Simulation summary

detailed balance with unit sticking on optB88-vdW//rev-vdW-DF2 gives atomic I adsorbed on Al-terminated D023-ZrAl3(110) (remark: the same calculation in rev-vdW-DF2 missed its lab check on binding energies) a log10(kd/s⁻¹) for desorption at 200 °C of -18.7, a log10(kd/s⁻¹) for desorption at 300 °C of -13.0 and a log10(kd/s⁻¹) for desorption at 400 °C of -9.0.